At the r2SCAN meta-GGA level, Er replacing C in 4H-silicon carbide (lattice site of multiplicity 2 and Wyckoff letter a, bonded to 4 Si, bond lengths averaging 1.89 Å) shows a number of unpaired non-4f electrons (q = +5) of 0.0, a number of unpaired non-4f electrons (q = +4) of 1, a number of unpaired non-4f electrons (q = +3) of 0.0, a number of unpaired non-4f electrons (q = +2) of 1, a number of unpaired non-4f electrons (q = +1) of 0.0 and a number of unpaired non-4f electrons (q = -1) of 0.0.